Simulation summary

Q: What does HSE give for chalcopyrite CdGeP2?
A: The net magnetization is 0.00 Bohr magnetons per atom.